Relaxed structures from a DFT study of one triplet O2 molecule in amorphous Al2O3

They can include metastable forms, forms that only their symmetry keeps from distorting, and reference structures, such as a clean host or a free molecule. Many lattices were held, and may come from another functional. Learned potentials proposed many of the starting structures, and made any amorphous part.

A cell of the film with one added O2 (44 Al and 68 O atoms, net moment 2 μB), relaxed in r2SCAN+rVV10:
112
Lattice="10.3617 -0.0377 0.2703 -0.0327 10.7038 -0.0019 0.276 0.0016 10.5799" pbc="T T T"
O 1.451 3.664 0.121
Al 4.902 2.111 0.446
O 5.15 0.307 0.625
O 4.027 3.815 0.643
Al 5.326 5.072 0.572
O 2.233 10.161 0.588
O 9.793 9.742 0.728
Al 1.844 7.503 0.821
Al 7.868 6.021 0.911
O 9.499 5.273 1.027
Al 4.575 8.038 1.04
O 6.744 4.622 1.594
O 1.945 5.858 1.566
O 4.947 6.43 1.628
O 7.48 0.501 1.708
O 10.08 1.302 1.846
Al 2.211 4.019 1.797
O 0.337 7.708 1.781
Al 0.194 5.88 2.135
O 2.376 2.099 2.189
O 5.399 2.339 2.23
O 2.959 8.317 2.237
Al 2.677 10.099 2.212
Al 5.913 10.543 2.244
O 7.609 7.095 2.316
O 5.504 8.764 2.41
Al 10.107 9.284 2.445
Al 8.541 1.344 2.705
Al 0.917 1.391 2.821
O 0.599 4.202 2.771
O 4.081 0.236 2.916
Al 6.63 3.459 2.869
O 1.092 10.317 2.967
Al 3.858 2.204 3.144
O 8.327 3.045 3.139
Al 5.94 7.01 3.057
O 3.408 4.034 3.275
O 8.952 8.939 3.723
O 9.701 6.126 4.001
Al 8.28 7.298 4.029
Al 3.132 7.876 3.96
O 6.34 -0.021 4.051
O 4.492 6.783 4.146
Al 9.747 3.555 4.168
O 8.864 0.675 4.283
O 0.389 2.145 4.327
Al 3.446 5.343 4.402
O 7.005 6.024 4.356
O 2.072 6.545 4.503
O 6.081 3.558 4.571
Al 4.661 10.65 4.649
O 4.097 1.703 4.836
O 3.204 9.419 4.802
Al 7.825 9.974 4.782
Al 0.433 6.263 5.134
O 7.062 8.364 5.2
Al 7.121 4.715 5.452
O 8.736 3.99 5.63
Al 4.816 3.033 5.718
Al 9.9 0.879 5.767
O 3.882 4.559 5.915
O 0.731 10.352 5.925
O 0.635 4.774 6.068
O 10.079 7.489 6.267
Al 2.446 10.039 6.284
O 5.089 10.033 6.324
O 8.489 10.497 6.472
Al 6.01 8.43 6.637
Al 0.222 8.889 6.857
O 6.285 4.867 6.969
O 2.934 0.834 7.088
O 10.345 2.055 7.148
O 5.416 2.227 7.148
Al 9.531 3.689 7.266
Al 4.526 5.556 7.332
O 4.864 7.285 7.296
O 1.997 8.751 7.387
Al 4.86 0.574 7.597
Al 1.504 4.844 7.588
Al 1.516 1.764 7.718
O 2.678 6.122 7.753
O 7.212 8.462 7.984
O 8.021 3.16 8.085
O 2.248 3.327 8.079
Al 6.23 3.494 8.212
Al 8.117 10.108 8.167
O 6.462 0.182 8.474
O 4.634 4.241 8.607
O 9.691 9.153 8.563
Al 2.676 7.707 8.653
O 10.335 4.55 8.761
O 4.051 10.169 8.871
O 1.212 0.893 9.253
Al 7.14 7.455 9.434
O 8.708 0.523 9.468
Al 8.068 2.146 9.541
Al 3.242 3.546 9.629
Al 2.84 0.371 9.787
O 3.794 1.85 9.838
O 1.231 7.631 9.763
Al 5.585 10.073 9.764
O 6.44 2.713 9.922
O 3.049 5.553 9.924
O 4.273 6.016 9.874
O 6.823 5.813 10.038
Al 10.037 8.42 10.132
O 8.664 7.374 10.311
O 3.548 7.957 10.33
O 6.042 8.503 10.34
O 9.46 2.594 10.492
Al 10.432 4.035 10.5
Al 10.086 0.772 10.663

A cell of the film with one added O2 (44 Al and 68 O atoms, net moment 2 μB), relaxed in r2SCAN+rVV10:
112
Lattice="10.4265 -0.0272 -0.0919 -0.0272 10.315 0.1834 -0.0919 0.1834 10.7896" pbc="T T T"
Al 0.577 5.839 0.127
O 0.589 2.124 0.192
O 4.788 5.807 0.158
Al 2.797 9.788 0.224
O 4.372 0.368 0.44
O 9.097 9.276 0.43
Al 10.088 0.54 0.647
O 8.752 1.764 0.717
O 2.138 5.561 0.949
Al 9.799 3.282 1.022
O 1.126 9.769 0.959
Al 7.009 4.548 1.141
Al 0.073 8.212 1.067
O 9.674 6.56 1.189
Al 7.34 9.249 1.208
Al 2.066 2.693 1.302
O 5.703 8.499 1.325
O 6.077 3.054 1.519
O 8.411 3.868 1.922
Al 7.58 2.133 1.997
O 6.915 0.357 2.107
O 6.874 5.969 2.152
O 0.695 3.51 2.277
Al 4.928 10.07 2.337
O 2.054 1.269 2.38
O 3.218 9.197 2.361
O 10.025 0.146 2.509
O 3.271 3.727 2.513
Al 2.78 5.418 2.532
Al 8.466 6.766 2.454
O 8.116 8.488 2.659
Al 4.828 2.992 2.752
O 0.811 8.074 2.825
Al 1.359 9.862 2.833
O 4.103 6.505 2.995
O 4.506 1.317 3.16
Al 5.682 5.899 3.472
Al 8.384 10.26 3.456
O 8.226 1.845 3.637
Al 3.684 8.122 3.698
O 1.576 5.504 3.823
O 5.562 4.138 3.904
O 9.319 6.277 3.925
Al 2.859 1.252 3.962
Al 1.115 3.765 3.996
O 5.168 9.037 3.971
Al 0.554 6.936 4.167
O 6.693 6.859 4.537
O 2.019 10.004 4.565
O 2.303 2.676 4.872
Al 8.701 2.986 4.937
O 7.751 9.752 5.046
O 10.324 3.516 5.082
Al 6.437 8.542 5.085
Al 8.179 6.142 5.239
O 2.95 7.526 5.195
O 7.716 4.464 5.341
O 5.682 0.852 5.552
O 4.517 1.217 5.654
Al 5.953 4.304 5.677
O 0.489 7.741 5.733
O 4.81 5.542 5.921
Al 1.931 8.857 6
Al 8.331 0.247 6.35
O 8.307 1.986 6.289
Al 3.314 6.185 6.424
O 8.33 7.39 6.402
Al 1.802 2.804 6.672
O 2.074 4.912 6.657
O 5.952 8.405 6.788
O 1.451 1.032 6.939
O 3.298 9.576 6.874
O 5.976 3.16 6.959
O 9.742 9.744 6.971
Al 9.845 7.884 7.242
O 3.367 2.405 7.597
Al 3.088 0.644 7.816
Al 7.281 2.235 7.843
Al 7.162 7.535 7.828
O 7.448 0.417 7.877
O 3.396 7.243 7.892
Al 4.546 8.668 7.856
Al 0.933 5.043 7.984
O 7.061 5.765 8.029
O 9.852 5.925 7.986
O 1.074 8.511 8.005
O 0.742 3.303 8.113
Al 4.752 3.184 8.255
Al 0.578 10.304 8.283
O 8.523 3.228 8.688
O 8.505 8.281 8.721
O 4.602 10.246 8.738
O 4.43 4.751 8.878
Al 8.499 5.017 8.979
O 2.079 0.226 9.242
O 9.82 0.733 9.165
O 5.907 2.265 9.218
Al 10.123 2.558 9.235
Al 2.079 7.608 9.201
O 5.707 7.637 9.224
O 1.834 5.754 9.348
Al 5.791 5.771 9.367
Al 8.298 9.9 9.428
Al 5.437 0.723 9.88
O 9.894 4.587 10.345
Al 3.238 4.99 10.342
O 7.21 5.168 10.305
O 0.706 7.698 10.406
O 3.25 8.356 10.392
O 6.865 10.176 10.441
O 2.974 3.34 10.745
Al 4.835 7.757 10.864

A cell of the film with one added O2 (44 Al and 68 O atoms, net moment 2 μB), relaxed in r2SCAN+rVV10:
112
Lattice="10.4265 -0.0272 -0.0919 -0.0272 10.315 0.1834 -0.0919 0.1834 10.7896" pbc="T T T"
Al 0.581 5.831 0.123
O 0.596 2.142 0.208
O 4.797 5.782 0.165
Al 2.852 9.771 0.279
O 9.088 9.232 0.388
O 4.421 0.414 0.459
Al 10.064 0.534 0.537
O 8.731 1.789 0.671
O 2.134 5.548 0.949
O 1.128 9.766 0.913
Al 9.795 3.274 1.041
Al 0.078 8.217 1.045
Al 6.996 4.554 1.148
O 9.697 6.558 1.191
Al 7.361 9.26 1.195
Al 2.057 2.702 1.322
O 5.734 8.495 1.312
O 6.061 3.061 1.544
O 8.404 3.88 1.921
Al 7.573 2.133 1.978
O 6.909 0.361 2.104
O 6.881 6.003 2.131
O 3.227 9.229 2.244
O 0.686 3.503 2.304
Al 4.964 10.084 2.341
O 9.999 0.151 2.364
O 2.075 1.272 2.402
Al 8.476 6.786 2.438
O 3.251 3.74 2.547
Al 2.777 5.447 2.535
O 8.135 8.508 2.664
Al 4.821 3.017 2.793
O 0.84 8.089 2.824
Al 1.353 9.883 2.76
O 4.056 6.585 2.985
O 4.546 1.349 3.309
Al 5.654 5.99 3.416
Al 8.394 10.269 3.47
O 8.223 1.866 3.616
Al 3.553 8.226 3.705
O 1.57 5.533 3.825
O 5.526 4.238 3.877
O 9.305 6.318 3.925
Al 2.879 1.235 3.978
Al 1.129 3.799 4.011
O 5.093 9.062 3.954
Al 0.542 6.962 4.178
O 6.649 6.897 4.538
O 2.184 9.877 4.491
O 10.043 0.112 4.8
O 0.229 1.214 4.787
O 2.297 2.66 4.902
Al 8.691 3.013 4.923
O 10.288 3.644 5.062
Al 6.335 8.572 5.083
O 7.607 9.796 5.05
Al 8.144 6.169 5.22
O 2.964 7.49 5.229
O 7.699 4.482 5.318
Al 5.946 4.3 5.638
O 0.484 7.784 5.743
O 4.831 5.509 6.033
Al 1.988 8.812 6.056
Al 8.306 0.229 6.338
O 8.351 1.974 6.272
O 8.339 7.38 6.413
Al 3.331 6.168 6.451
Al 1.847 2.791 6.711
O 2.09 4.891 6.667
O 5.942 8.388 6.796
O 3.368 9.627 6.833
O 5.973 3.072 6.853
O 1.445 1.007 6.985
O 9.653 9.708 7.182
Al 9.845 7.842 7.292
O 3.414 2.361 7.538
Al 3.121 0.626 7.83
Al 7.294 2.23 7.802
Al 7.147 7.502 7.819
O 7.425 0.418 7.861
O 3.395 7.264 7.892
Al 4.561 8.677 7.868
Al 0.946 5.035 7.989
O 7.06 5.731 8.023
O 9.874 5.934 7.999
O 1.118 8.515 7.993
O 0.765 3.294 8.128
Al 4.783 3.181 8.179
Al 0.6 10.296 8.366
O 8.529 3.237 8.651
O 8.462 8.212 8.767
O 4.616 10.233 8.773
O 4.433 4.719 8.874
Al 8.494 5.016 8.979
O 9.826 0.748 9.239
O 5.925 2.288 9.175
Al 2.102 7.602 9.213
O 5.703 7.607 9.221
O 2.12 0.215 9.27
Al 10.117 2.602 9.261
O 1.855 5.744 9.347
Al 5.791 5.745 9.364
Al 8.286 9.873 9.392
Al 5.462 0.758 9.88
O 9.899 4.571 10.335
Al 3.248 4.966 10.346
O 7.212 5.157 10.307
O 0.708 7.687 10.386
O 3.272 8.34 10.402
O 6.886 10.209 10.436
O 2.979 3.327 10.773
Al 4.856 7.738 10.869

A cell of the film with one added O2 (44 Al and 68 O atoms, net moment 2 μB), relaxed in r2SCAN+rVV10:
112
Lattice="10.4265 -0.0272 -0.0919 -0.0272 10.315 0.1834 -0.0919 0.1834 10.7896" pbc="T T T"
Al 0.549 5.868 0.144
Al 4.936 7.574 0.097
O 3.116 3.187 0.171
O 4.769 5.803 0.226
O 0.593 2.191 0.252
Al 2.846 9.787 0.306
O 4.399 0.446 0.419
O 9.108 9.293 0.378
Al 10.046 0.573 0.542
O 8.718 1.828 0.673
O 1.117 9.812 0.916
O 2.09 5.589 0.984
Al 0.074 8.266 1.039
Al 9.751 3.309 1.101
Al 7.379 9.377 1.123
Al 6.958 4.625 1.211
O 9.688 6.612 1.202
O 5.764 8.558 1.255
Al 1.981 2.706 1.371
O 5.986 3.155 1.548
Al 7.479 2.141 1.93
O 8.348 3.903 1.933
O 6.782 0.439 1.956
O 6.869 6.098 2.158
O 3.202 9.301 2.2
Al 4.967 10.152 2.296
O 10.045 0.23 2.396
O 0.631 3.493 2.381
Al 8.457 6.898 2.427
O 2.077 1.318 2.474
Al 2.717 5.592 2.569
O 8.162 8.63 2.634
O 3.106 3.845 2.745
Al 4.742 3.113 2.798
O 0.87 8.12 2.839
Al 1.323 9.945 2.775
O 4.007 6.704 2.99
O 4.565 1.419 3.248
Al 5.612 6.099 3.411
O 8.159 1.83 3.526
Al 8.545 10.259 3.615
Al 3.422 8.339 3.718
O 5.458 4.352 3.859
O 1.518 5.574 3.871
O 9.257 6.464 3.939
Al 2.974 1.169 4
Al 1.483 3.759 3.961
O 4.95 9.19 3.96
Al 0.514 7.02 4.219
O 6.534 7.071 4.529
O 2.175 9.862 4.484
Al 9.397 2.192 4.675
O 9.654 0.506 4.989
O 2.538 2.573 4.958
O 7.465 9.763 5.031
Al 6.126 8.685 5.118
O 0.281 3.274 5.192
Al 8.046 6.399 5.192
O 7.588 4.758 5.285
O 2.893 7.528 5.25
Al 5.928 4.359 5.62
O 0.406 7.863 5.777
O 4.754 5.482 6.103
Al 1.922 8.868 6.108
O 8.57 2.628 6.315
Al 8.485 10.239 6.386
O 9.002 3.861 6.515
Al 3.27 6.204 6.453
O 8.318 7.479 6.495
Al 1.718 2.719 6.628
O 2.008 4.96 6.656
O 5.979 3.103 6.835
O 5.887 8.4 6.838
O 3.361 9.642 6.83
O 1.39 0.936 6.967
Al 9.863 7.759 7.399
O 9.59 9.579 7.548
O 7.607 0.627 7.581
O 3.322 2.39 7.551
Al 3.112 0.646 7.823
Al 7.194 2.305 7.915
O 3.38 7.253 7.917
Al 7.074 7.494 7.87
Al 4.514 8.674 7.905
Al 0.951 5.025 8.031
O 1.175 8.504 7.997
Al 4.71 3.227 8.114
O 0.716 3.286 8.139
O 7.024 5.72 8.065
O 9.88 5.957 8.07
Al 0.63 10.295 8.454
O 4.621 10.256 8.749
O 8.461 3.268 8.764
O 4.397 4.707 8.941
O 8.306 8.126 8.93
O 5.843 2.309 9.148
Al 8.452 5.075 9.064
Al 2.114 7.589 9.234
O 5.625 7.594 9.232
Al 8.364 9.889 9.235
O 2.14 0.243 9.288
O 9.849 0.827 9.277
Al 10.091 2.651 9.327
O 1.846 5.729 9.396
Al 5.751 5.746 9.404
Al 5.447 0.765 9.872
O 6.948 10.284 10.276
O 9.875 4.596 10.374
Al 3.238 4.977 10.413
O 7.176 5.214 10.366
O 0.695 7.716 10.377
O 3.259 8.355 10.416

A cell of the film with one added O2 (44 Al and 68 O atoms, net moment 2 μB), relaxed in r2SCAN+rVV10:
112
Lattice="10.4265 -0.0272 -0.0919 -0.0272 10.315 0.1834 -0.0919 0.1834 10.7896" pbc="T T T"
Al 0.491 5.863 0.136
Al 4.927 7.576 0.123
O 3.161 3.17 0.208
O 4.71 5.808 0.23
O 0.621 2.245 0.272
Al 2.852 9.781 0.306
O 4.405 0.423 0.434
Al 10.077 0.597 0.518
O 9.144 9.322 0.493
O 8.733 1.844 0.642
O 1.137 9.829 0.945
O 1.987 5.47 1.019
Al 9.747 3.31 1.102
Al 0.076 8.261 1.094
Al 7.408 9.38 1.127
Al 6.969 4.649 1.219
O 9.657 6.614 1.232
O 5.788 8.554 1.269
Al 2.012 2.701 1.408
O 6.008 3.167 1.545
O 6.796 0.438 1.95
Al 7.496 2.145 1.925
O 8.364 3.931 1.92
O 6.86 6.105 2.191
O 3.215 9.279 2.228
Al 4.998 10.146 2.305
O 10.169 0.432 2.446
O 2.172 1.321 2.506
Al 8.451 6.9 2.495
O 0.511 3.234 2.597
Al 2.701 5.602 2.568
O 8.191 8.659 2.693
Al 4.752 3.124 2.777
O 3.061 3.832 2.751
Al 1.419 9.945 2.778
O 0.836 8.161 2.875
O 4.003 6.698 3.002
O 4.641 1.424 3.226
O 8.308 1.804 3.44
Al 5.617 6.103 3.481
Al 3.466 8.333 3.749
Al 8.486 10.228 3.655
Al 10.055 1.843 3.784
O 5.425 4.347 3.856
O 1.492 5.559 3.863
Al 3.092 1.179 4.034
O 9.275 6.46 3.991
O 4.975 9.205 3.993
Al 1.608 3.764 4.078
Al 0.531 7.051 4.283
O 6.581 7.142 4.51
O 2.213 9.922 4.5
O 9.768 0.392 4.827
O 2.759 2.592 5.025
O 0.442 2.906 5.129
O 7.427 9.927 5.112
Al 8.037 6.377 5.232
O 2.791 7.57 5.224
Al 6.182 8.738 5.165
O 7.502 4.796 5.398
Al 5.859 4.388 5.641
O 0.381 7.934 5.818
O 4.695 5.592 5.977
Al 8.584 0.285 6.141
O 9.052 3.481 6.139
Al 1.864 8.991 6.101
O 8.398 2.402 6.217
Al 3.209 6.264 6.431
O 8.292 7.49 6.502
Al 1.67 2.565 6.59
O 1.927 5.052 6.597
O 1.408 0.797 6.929
O 5.861 3.146 6.876
O 5.869 8.398 6.86
O 3.364 9.608 6.858
Al 9.799 7.851 7.396
O 9.538 9.72 7.5
O 7.542 0.689 7.612
O 3.241 2.35 7.625
Al 3.118 0.599 7.859
Al 7.117 2.367 7.923
O 3.337 7.255 7.935
Al 7.078 7.522 7.872
Al 4.507 8.647 7.934
Al 0.904 5.021 7.991
O 0.683 3.261 8.084
O 6.972 5.756 8.071
O 9.831 5.95 8.077
O 1.078 8.515 8.085
Al 4.624 3.201 8.172
Al 0.606 10.283 8.488
O 8.438 3.295 8.699
O 4.617 10.231 8.784
O 4.349 4.722 8.932
O 8.342 8.187 8.904
Al 8.405 5.084 9.017
Al 8.319 9.969 9.122
O 5.796 2.317 9.187
O 2.123 0.245 9.309
O 9.849 0.851 9.31
Al 10.054 2.7 9.324
Al 2.079 7.579 9.252
O 5.613 7.608 9.259
O 1.796 5.707 9.399
Al 5.714 5.757 9.405
Al 5.461 0.75 9.892
O 6.974 10.279 10.282
O 9.847 4.572 10.371
Al 3.201 4.959 10.406
O 7.148 5.224 10.36
O 3.244 8.345 10.435
O 0.711 7.708 10.452

A cell of the film (44 Al and 66 O atoms), relaxed in r2SCAN+rVV10:
110
Lattice="10.4265 -0.0272 -0.0919 -0.0272 10.315 0.1834 -0.0919 0.1834 10.7896" pbc="T T T"
O 4.815 5.739 0.135
Al 2.785 9.694 0.327
O 9.103 9.339 0.41
O 4.267 0.429 0.499
O 0.634 2.289 0.492
Al 10.068 0.585 0.675
O 8.742 1.815 0.695
O 2.049 5.367 0.945
Al 6.693 4.625 0.996
O 1.093 9.805 1.002
O 9.689 6.491 1.136
Al -0.006 8.209 1.078
Al 2.315 2.525 1.189
O 5.674 8.575 1.226
Al 7.354 9.314 1.233
Al 9.709 3.322 1.272
O 5.83 3.098 1.46
O 8.153 3.962 1.675
Al 7.37 2.174 1.798
O 6.724 0.448 1.955
O 6.731 5.977 2.114
O 2.062 1.287 2.425
Al 8.402 6.649 2.353
O 3.188 9.196 2.364
Al 4.948 10.092 2.36
O 3.178 3.65 2.493
Al 2.75 5.378 2.513
O 8.078 8.329 2.495
O 9.997 0.252 2.554
O 0.756 8.097 2.814
Al 4.786 2.967 2.873
Al 1.309 9.877 2.863
O 10.339 3.368 2.987
O 4.061 6.47 2.984
O 4.484 1.31 3.38
O 7.901 2.154 3.477
Al 5.655 5.899 3.499
Al 8.685 0.558 3.697
Al 3.686 8.11 3.684
O 1.557 5.53 3.798
O 5.522 4.152 3.944
O 9.289 6.223 3.875
O 5.188 9 3.916
Al 2.804 1.237 4.036
Al 0.485 6.962 4.141
Al 1.137 3.862 4.277
Al 9.067 3.101 4.582
O 6.691 6.823 4.575
O 1.956 9.995 4.59
O 2.294 2.657 4.945
Al 6.499 8.568 5.002
O 7.75 9.811 5.023
O 9.319 1.42 5.225
Al 8.195 6.112 5.238
O 3.025 7.541 5.223
O 7.844 4.373 5.314
O 0.087 3.714 5.67
Al 6.062 4.25 5.678
O 0.5 7.758 5.717
O 4.895 5.476 6.006
Al 1.971 8.845 6.035
Al 8.549 0.277 6.269
O 8.398 7.389 6.384
Al 3.416 6.212 6.457
Al 1.609 2.755 6.701
O 2.127 5.037 6.672
O 6.009 8.472 6.737
O 3.366 9.679 6.798
O 1.394 0.999 7.028
O 6.035 3.076 6.966
O 9.728 9.673 7.225
Al 9.903 7.847 7.266
O 3.336 2.383 7.492
O 7.677 0.732 7.727
Al 3.083 0.653 7.818
Al 7.185 7.572 7.773
Al 4.593 8.747 7.787
O 7.08 5.783 7.91
O 3.469 7.315 7.893
Al 0.963 5.076 7.952
O 1.166 8.496 7.981
Al 7.153 2.336 8.146
O 9.887 5.984 8.059
Al 4.668 3.181 8.183
O 0.814 3.354 8.278
Al 0.606 10.307 8.428
O 8.534 3.295 8.622
O 4.404 4.773 8.781
O 8.421 8.307 8.777
O 4.62 10.271 8.755
Al 8.482 5.08 8.955
Al 5.771 5.798 9.203
Al 2.134 7.624 9.21
O 5.711 7.63 9.18
O 2.131 0.166 9.3
O 9.899 0.872 9.32
O 5.78 2.312 9.302
O 1.86 5.787 9.347
Al 10.128 2.761 9.435
Al 8.351 9.978 9.402
Al 5.366 0.722 9.968
O 7.136 5.199 10.19
Al 3.245 4.955 10.281
O 9.885 4.521 10.36
O 0.734 7.723 10.429
O 6.893 10.279 10.362
O 3.271 8.294 10.455
O 3.09 3.273 10.608
Al 4.886 7.721 10.835
Al 0.467 6.016 10.856

A cell of the film with one added O2 (44 Al and 68 O atoms, net moment 2 μB), relaxed in r2SCAN+rVV10:
112
Lattice="10.7622 0.0518 -0.1231 0.0518 10.4534 0.0866 -0.1231 0.0866 10.4539" pbc="T T T"
O 0.46 0.999 0.169
O 8.955 2.012 0.375
O 3.063 4.422 0.404
O 7.989 2.617 0.827
O 5.586 8.896 0.885
Al 9.137 9.419 0.911
O 2.994 7.192 1.015
O 8.106 8.012 0.953
Al 3.825 8.789 1.014
O 5.905 1.313 1.097
O 0.319 6.275 1.073
Al 7.016 4.79 1.157
Al 10.466 4.734 1.26
Al 1.056 0.165 1.52
O 2.818 10.138 1.644
O 10.673 9.382 1.867
O 8.139 10.48 1.905
Al 2.742 3.842 2.05
O 8.799 4.6 1.999
Al 6.296 10.104 2.011
O 0.967 3.678 2.214
O 6.646 6.179 2.33
O 3.679 2.413 2.528
O 6.018 3.891 2.465
Al 7.785 7.486 2.64
Al 5.553 2.173 2.652
Al 2.803 6.926 2.72
Al 3.29 0.699 3.005
O 3.275 5.264 3.017
O 5.039 0.357 3.127
O 1.323 1.03 3.107
O 3.94 8.194 3.075
Al 8.518 0.985 3.196
O 9.625 2.298 3.185
O 6.747 8.784 3.213
Al 10.742 8.239 3.265
O 9.249 7.5 3.484
O 7.093 1.919 3.683
Al 8.718 3.875 3.666
O 1.402 7.181 3.696
Al 0.513 2.814 3.829
Al 6.029 5.114 3.853
Al 5.349 8.246 4.068
O 10.259 4.293 4.438
O 8.514 0.134 4.723
O 2.037 3.491 4.662
O 7.488 4.615 4.737
Al 3.15 4.815 4.721
O 3.023 0.183 4.784
Al 1.251 0.269 4.792
O 5.681 6.653 4.79
O 0.585 9.154 4.82
O 4.739 4.123 4.957
Al 7.243 1.33 5.443
O 0.572 1.683 5.509
Al 1.441 7.588 5.528
O 5.467 9.023 5.647
O 5.484 1.436 5.7
O 2.695 6.121 5.777
Al 4.516 10.459 5.896
Al 10.456 5.107 5.971
O -0.007 6.799 6.097
Al 8.677 9.533 6.181
O 8.012 2.667 6.269
Al 1.569 2.894 6.314
Al 4.796 2.946 6.288
Al 6.153 7.312 6.441
O 7.913 7.951 6.403
Al 7.473 4.417 6.698
O 3.186 2.368 6.843
O 9.006 5.423 6.921
O 7.642 0.233 7.024
O 2.181 8.185 7.029
O 0.826 4.222 7.067
Al 9.458 7.272 7.145
O 9.963 9.163 7.318
O 6.588 5.896 7.425
O 5.8 3.634 7.479
Al 3.058 6.556 7.473
O 4.607 7.473 7.491
O 4.199 10.413 7.645
Al 8.206 2.166 7.96
O 1.499 0.136 8.164
Al 2.929 1.209 8.273
O 9.856 1.609 8.312
O 8.067 3.814 8.494
O 3.766 5.045 8.483
Al 4.743 8.925 8.462
Al 1.975 8.893 8.63
Al 10.521 10.314 8.735
Al 5.712 5.053 8.755
O 9.832 6.741 8.829
Al 7.459 10.193 8.793
O 1.737 2.638 8.94
O 6.929 1.389 9.047
O 6.445 8.787 8.974
Al 8.922 5.201 9.084
O 2.054 6.741 9.077
Al 3.12 3.599 9.347
O 4.081 2.089 9.385
Al 0.107 2.505 9.58
O 3.45 9.027 9.642
O 8.951 9.955 9.684
O 0.602 8.82 9.752
Al 5.727 2.228 10.011
O 10.21 4.157 10.025
O 5.123 6.531 10
Al 0.453 7.071 9.977
O 5.856 3.977 10.245
O 7.553 5.875 10.154
Al 3.393 6.149 10.198
Al 6.548 7.562 10.429

A cell of the film with one added O2 (44 Al and 68 O atoms, net moment 2 μB), relaxed in r2SCAN+rVV10:
112
Lattice="10.7622 0.0518 -0.1231 0.0518 10.4534 0.0866 -0.1231 0.0866 10.4539" pbc="T T T"
Al 6.596 7.789 0.175
O 0.299 0.447 0.306
O 4.916 6.969 0.26
O 3.112 4.456 0.496
Al 10.199 3.878 0.865
O 5.645 9.217 0.92
Al 9.315 9.578 0.879
O 2.491 7.255 1.014
Al 3.948 8.608 1.005
O 8.232 8.133 1.135
O 6.068 1.53 1.153
Al 6.926 4.935 1.236
O 8.588 4.205 1.706
O 2.955 10.072 1.691
O 8.159 0.13 1.771
Al 1.219 10.386 1.752
O 0.915 3.552 2.044
Al 2.679 3.859 2.086
O 10.728 9.218 2.052
Al 6.359 10.319 2.05
O 0.181 6.08 2.161
O 3.683 2.478 2.505
O 5.803 4.149 2.453
O 7.009 6.235 2.619
Al 5.586 2.375 2.655
O 9.957 6.365 2.743
Al 2.683 6.992 2.712
Al 7.897 7.748 2.841
O 4.045 8.059 2.862
Al 3.39 0.763 2.971
O 9.75 2.218 2.962
O 3.105 5.331 3.027
O 1.428 0.98 3.111
O 5.155 0.576 3.174
Al 8.514 1.077 3.159
O 6.686 8.931 3.271
O 7.264 2.273 3.503
Al 8.553 3.678 3.527
Al 10.748 8.44 3.647
Al 0.498 2.804 3.757
Al 6.062 5.171 3.923
O 1.465 7.37 3.855
Al 5.305 8.218 4.024
O 9.074 8.306 4.075
O 10.141 4.2 4.287
O 1.995 3.588 4.59
O 8.453 0.386 4.745
Al 3.151 4.892 4.727
O 3.169 0.33 4.792
Al 1.414 0.359 4.826
O 7.424 4.461 4.764
O 5.509 6.631 4.786
O 4.704 4.143 4.952
O 0.793 9.263 5.085
O 0.615 1.739 5.448
O 5.283 8.954 5.61
O 5.658 1.52 5.672
Al 1.541 7.605 5.687
Al 8.441 9.343 5.744
Al 4.62 0.088 5.778
Al 10.467 5.029 5.81
Al 7.445 1.398 5.856
O 2.752 6.118 5.906
O 0.045 6.741 5.958
Al 1.613 2.933 6.241
Al 4.849 2.973 6.242
O 7.677 7.824 6.208
Al 6.009 7.256 6.433
O 8.971 5.425 6.539
O 8.268 2.696 6.671
Al 7.554 4.4 6.655
O 3.227 2.454 6.835
Al 9.277 7.173 6.784
O 9.764 9.002 6.905
O 0.773 4.173 7.021
O 7.495 10.407 6.997
O 2.231 8.166 7.207
O 6.55 5.841 7.346
O 5.913 3.522 7.447
Al 3.134 6.51 7.612
O 4.644 7.467 7.629
O 4.293 10.487 7.628
O 9.932 1.183 8.142
O 1.614 0.307 8.291
Al 3.107 1.308 8.283
Al 10.148 9.851 8.388
Al 8.703 2.532 8.494
O 9.524 6.926 8.52
Al 4.734 8.985 8.48
O 8.044 4.229 8.659
Al 5.929 4.843 8.663
O 4.021 5.092 8.66
Al 1.989 9.076 8.679
Al 7.427 10.288 8.728
O 7.248 1.536 9.136
O 1.903 2.593 9.149
O 2 6.401 9.064
O 6.38 8.912 9.067
Al 0.407 1.686 9.445
O 4.298 2.157 9.36
Al 8.674 5.68 9.389
O 0.481 8.597 9.408
Al 3.269 3.631 9.481
Al 0.317 6.802 9.514
O 8.846 9.733 9.594
O 3.43 9.035 9.662
O 9.92 2.916 9.913
Al 5.931 2.294 10.035
O 5.974 4.041 10.286
O 10.241 5.522 10.344
O 7.209 6.205 10.252
Al 3.282 6.21 10.372
